orthorhombic Ni3Zn (Cmmm, orthorhombic) / r2SCAN with spin–orbit coupling / MAE per unit volume 0.19 MJ/m³ / E_MAE 0.018 meV per magnetic atom / magnetocrystalline anisotropy field μ₀H_A 1.3 T / magnetic hardness parameter κ 1.28 / theoretical maximum energy product 30 kJ/m³ / net spin magnetization 0.39 T
orthorhombic TmCrO3 (Pnma, orthorhombic) / r2SCAN+U / elastic stiffness constant C44 91.2 GPa / elastic stiffness constant C55 127 GPa / elastic stiffness constant C66 128 GPa
BaSr2Pd (Cmcm) / r2SCAN+rVV10 / ⟨V_Bader⟩(Ba) 41.5 Å3 / ⟨V_Bader⟩(Sr) 36.2 Å3 / ⟨V_Bader⟩(Pd) 49.3 Å3
tetragonal BaPdO2 (P4/mmm, tetragonal) / DFT-r2SCAN / EFG tensor eigenvalue Vzz for Ba -10.1 ×10²¹ V/m² / Ba quadrupolar asymmetry parameter ηQ 0.00 / absolute value of eQV_zz/h at the barium nucleus 57.9 MHz / maximum barium nuclear quadrupole resonance (NQR) frequency 28.9 MHz / EFG tensor eigenvalue Vzz for O 16.5 ×10²¹ V/m² / O quadrupolar asymmetry parameter ηQ 0.10
monoclinic BaGa2Ge2O8 (C2/c, monoclinic) / DFT-r2SCAN / conduction-band effective mass 0.42 mₑ
CaFe2P2 (I4/mmm) / DFT-r2SCAN / solar-weighted absorptance of an optically thick sample 49 % / T_vis of a 10 nm film 25 % / mean ε2 over 800–2500 nm (interband only, no Drude term) 24
orthorhombic CaAl2Si2O7(OH)2·H2O (Cmcm, orthorhombic) / DFT-HSE06 / calculated bandgap energy 7.18 eV
triclinic CaGa2(SeO3)4 (P-1, triclinic) / DFT-r2SCAN / density-of-states mass of conduction electrons 6.9 mₑ / effective density of states for electrons at T = 300 K 4.5e+20 per cm³ / E_CB2 − E_CB1 0.01 eV / effective hole mass 9.2 mₑ / hole DOS mass mdh 12 mₑ / Nv at 300 K 9.9e+20 per cm³
Rb2PuO2F4 (C2/m) / DFT-r2SCAN / hull distance 0.0 meV atom⁻¹ / crystal binding energy relative to isolated atoms 4.64 eV atom⁻¹ / D_calc 5.42 g/cc / DFT+SOC formation energy -3.128 eV atom⁻¹
trigonal RbK2GdV2O8 (P-3m1, trigonal) / DFT-r2SCAN / Nv at 300 K 1e+21 per cm³ / energy separation to the next valence band of the same spin 0.00 eV / energy offset to the valence-band maximum of the other spin channel 0.00 eV
triclinic C13H16FN5O2S2 (P-1, triclinic) / r2SCAN+rVV10 shifted to the HSE06 gap / E_onset (direct absorption, α = 1/μm) 4.15 eV / calculated onset energy in excess of the band gap Eg 0.00 eV / E_onset (direct absorption, α = 10/μm) 4.16 eV / 589 nm absorption coefficient due to k-conserving transitions 0.00 per μm / η_max of an ideal 0.5 μm thick solar cell (direct transitions only) 0.0 %
tetragonal SrMg4In15 (P4/mmm, tetragonal) / DFT-r2SCAN / modulus of elasticity in shear 12.2 GPa / Young's modulus of elasticity 33.6 GPa / Poisson's ratio 0.37 / D_calc 6.33 g/cc / bulk modulus of elasticity 43.7 GPa / Ranganathan–Ostoja-Starzewski anisotropy index 0.06